a mean-field microkinetic model on optB88-vdW//rev-vdW-DF2 (worse than guessing on published processes) run on Cu thermal ALD on the Cu(111) surface with alternating Cu(hfac)(cod) and H2O pulses, Cu(hfac)(cod) first, doses: 10 Pa for 2 s then 100 Pa for 10 s, with 5 s purges, cod: 1,5-cyclooctadiene, hfac: hexafluoroacetylacetonate (remark: this model missed its lab check; the precursor already loosens a ligand as it lands; the model has no sink for the precursor's carbon, so any that stays limits growth; saturation is unsure, as dense layers rebuild the surface; no growth of Cu, with solid C favoured; that may be false, as this functional puts deposition too far uphill) finished: net per-cycle Cu growth at 100 °C = 0.00 atoms/nm², net per-cycle Cu growth at 200 °C = 0.00 atoms/nm², net per-cycle Cu growth at 300 °C = 0.00 atoms/nm²